DFT results

## trigonal PbGe$_3$C$_2$ [P3m1, no. 156], 5 GPa
HSE06 results
remark: without LO-TO splitting
top optical phonon: 717 cm⁻¹

## rhombohedral K$_2$ScTlI$_6$ [R3, no. 146]
r2SCAN+D3(BJ)-ATM results
mean electronic relative permittivity: 3.810
long-wavelength refractive index (mean over directions): 1.952